Ti4AuIn3 [P4/mmm] was studied in SevenNet-l3i5 (machine-learned potential) (remark: without LO-TO splitting), where its ω_max(Γ) equals 221 cm-1.

Within PET-OMat-S (machine-learned potential), Mg4Ag2Au4InPb [P2/m] (remark: without LO-TO splitting) is found to have an ω_max(Γ) of 237 cm-1.

Fe2PtAlC [P4/mmm] was studied in r2SCAN (remark: doubtful; without LO-TO splitting), where its ω_max(Γ) equals 648 cm-1.

Within r²SCAN+D3(BJ), Ga2TeSe [P63mc] (remark: without LO-TO splitting) is found to have an ω_max(Γ) of 299 cm-1.